hybrid DFT (HSE06) run on interstitial C near the interface of SiO2 on the polar faces of 4H-SiC, 3.3 Å into the amorphous SiO2 from interface 1, the Si face, (0001), of 4H-SiC against SiO2, bonded to 1 O + 1 Si at charge +2, bonded to 1 O + 2 Si at charge -2 (remark: one site in one model) finished: net spin moment (charge state 0) = 0.00 μB, length of the C atom's shortest bond, to O (charge state 0) = 1.212 Å, intrinsic atomic orbital (IAO) charge of the C atom (charge state 0) = -0.18 e